Computed values

Formula & System & Functional & Remark & Result \\
\hline
ligand dissociation step CpAl(CH₃CH(CH₂)CH₃) → Al(CH₃CH(CH₂)CH₃) + Cp on NiAl(110) (Al/Ni-terminated, all species adsorbed) & - & r2SCAN+rVV10//rev-vdW-DF2 & the same calculation in rev-vdW-DF2 missed its lab check; the saddle is mainly another motion than the bond's breaking & activation barrier relative to the adsorbed reactant 0.10 eV \\
SiBr₂I* → SiBrI* + Br* on the Si-terminated Mo₅Si₃(110) surface & - & RPBE//rev-vdW-DF2 & the saddle has no imaginary mode on a rigid slab; the top lies below the separated reactants or products & activation barrier relative to the adsorbed reactant -0.14 eV \\
the reaction Ir(CO)* → Ir* + CO* on Ir(211) & - & optB88-vdW//rev-vdW-DF2 & the same calculation in rev-vdW-DF2 missed its lab check & activation barrier relative to the adsorbed reactant 0.46 eV \\
the reaction Mo(CO)2(NO)* → Mo(CO)2* + NO* on Mo(321) & - & r2SCAN+rVV10//rev-vdW-DF2 & the same calculation in rev-vdW-DF2 missed its lab check; the saddle has no imaginary mode on a rigid slab & activation barrier relative to the adsorbed reactant 0.71 eV \\
the reaction Al(N(CH3)2)3F* → Al(N(CH3)2)3* + F* on Al-terminated γ-TiAl(110) & - & optB88-vdW//rev-vdW-DF2 & the same calculation in rev-vdW-DF2 missed its lab check & activation barrier relative to the adsorbed reactant 0.72 eV \\
the reaction Hf(NH)I2* → HfI2* + NH* on Hf/N-terminated HfN(100) & - & optB88-vdW//rev-vdW-DF2 & the same calculation in rev-vdW-DF2 missed its lab check; the program warned about an electronic state & activation barrier relative to the adsorbed reactant 2.12 eV \\
surface reaction Al(CH₃CH(CH₂)CH₃)F₂(ads) → AlF₂(ads) + CH₃CH(CH₂)CH₃(ads) on RhAl(110), Al/Rh-terminated & - & RPBE//rev-vdW-DF2 & - & activation barrier relative to the adsorbed reactant 0.67 eV; apparent activation barrier, referenced to the gas-phase reactant -0.33 eV \\
AlH₃* → AlH₂* + H* on Al/Ir-terminated IrAl(110) & - & optB88-vdW//rev-vdW-DF2 & the same calculation in rev-vdW-DF2 missed its lab check; a bond is so stretched that an adsorbate may be little more than its pieces & activation barrier relative to the adsorbed reactant 0.14 eV \\
CH₃N(ads) → CH₃(ads) + N(ads) on the Ru(101̄1) surface & - & RPBE//rev-vdW-DF2 & - & activation barrier relative to the adsorbed reactant 1.80 eV \\
reaction C₂H₂(a) → CHC(a) + H(a) on IrSi(011), Si termination, b < a < c axis convention & - & RPBE//rev-vdW-DF2 & - & activation barrier relative to the adsorbed reactant 1.23 eV; apparent activation barrier, referenced to the gas-phase reactant -0.34 eV \\
Al(N(CH₃)₂)3I* → Al(N(CH₃)₂)2I* + N(CH₃)₂* on the Al-terminated Al₃Ta(110) surface & - & RPBE//rev-vdW-DF2 & the barrier may be too low, as DFT didn't follow the whole path & activation barrier relative to the adsorbed reactant 0.27 eV \\
the reaction Co(iPr-dad)2* → Co(iPr-dad)* + iPr-dad* on Si-terminated CoSi2(111) precovered with 4.0 I per nm² & 1.49 nm² cell, iPr-dad: 1,4-diisopropyl-1,4-diazabutadiene & rev-vdW-DF2 & this method missed its lab check on clean surfaces' barriers; the path may rise further; only an estimate, as no saddle converged & activation barrier relative to the adsorbed reactant 1.76 eV; apparent activation barrier, referenced to the gas-phase reactant 0.45 eV \\
CH₃Cl* → CH₃* + Cl* on Al/Sc-terminated Al₃Sc(111) & - & RPBE//rev-vdW-DF2 & - & activation barrier relative to the adsorbed reactant 0.60 eV; apparent activation barrier, referenced to the gas-phase reactant 0.50 eV \\
elementary step CHCCHCHC(ad) → CHCCH(ad) + CHC(ad) on ε-TaN(101̄1) terminated by N atoms & - & r2SCAN+rVV10//rev-vdW-DF2 & the same calculation in rev-vdW-DF2 missed its lab check; the barrier may be far too high, as the path may not begin at the reactant's lowest pose & activation barrier relative to the adsorbed reactant 1.35 eV \\
CNH(ads) → CN(ads) + H(ads) on the Rh(111) surface & - & optB88-vdW//rev-vdW-DF2 & the same calculation in rev-vdW-DF2 missed its lab check & activation barrier relative to the adsorbed reactant 1.12 eV \\
reaction SiFN(CH₃)₂* → N(CH₃)₂* + SiF* on Ni-terminated δ-Ni₂Si(100) (axes b < a < c) & - & rev-vdW-DF2 & this method missed its lab check & activation barrier relative to the adsorbed reactant 1.12 eV \\
SiCl₂N(CH₃)₂* → SiClN(CH₃)₂* + Cl* on Co/Si-terminated CoSi(100) & - & rev-vdW-DF2 & this method missed its lab check & activation barrier relative to the adsorbed reactant 0.61 eV \\
fragmentation of surface-bound CH₂C(CH₂)N into surface-bound CH₂CN and CH₂ on NiSi(111) with Ni/Si termination and a pre-existing Si adlayer of 13.0 atoms nm⁻² & 1.16 nm² cell & RPBE//rev-vdW-DF2 & the surface itself rearranges & activation barrier relative to the adsorbed reactant 2.53 eV; Ea,rev (from separately adsorbed products) 2.33 eV; transition-state destabilization relative to the clean surface, both energies referenced to the gas (positive = less stable) 0.78 eV \\
the reaction SiF2I2* → SiF2I* + I* on Si-terminated PtSi(011) (axes b < a < c) & - & rev-vdW-DF2 & this method missed its lab check; the barrier may be too low, as DFT didn't follow the whole path & activation barrier relative to the adsorbed reactant 0.21 eV; apparent activation barrier, referenced to the gas-phase reactant -0.28 eV \\
CNH* → CN* + H* on the Si-terminated (101̄1) surface of hexagonal MoSi₂ & - & RPBE//rev-vdW-DF2 & - & activation barrier relative to the adsorbed reactant 1.21 eV \\
SiH₂Cl₂* → SiH₂Cl* + Cl* on the Si-terminated TaSi₂(101̄2) surface & - & r2SCAN+rVV10//rev-vdW-DF2 & the same calculation in rev-vdW-DF2 missed its lab check & activation barrier relative to the adsorbed reactant 0.23 eV; apparent activation barrier, referenced to the gas-phase reactant -0.68 eV \\
HCHO(ads) → HCO(ads) + H(ads) on the Cu(111) surface & - & rev-vdW-DF2 & this method missed its lab check & activation barrier relative to the adsorbed reactant 0.75 eV; apparent activation barrier, referenced to the gas-phase reactant 0.45 eV \\
CHCHCHCHC(ads) → CHCHCCHC(ads) + H(ads) on the Co(0001) surface & - & RPBE//rev-vdW-DF2 & - & activation barrier relative to the adsorbed reactant 0.74 eV \\
CHNH₂* → CHNH* + H* on the Al-terminated Al₃Ti(110) surface & - & RPBE//rev-vdW-DF2 & - & activation barrier relative to the adsorbed reactant 1.05 eV \\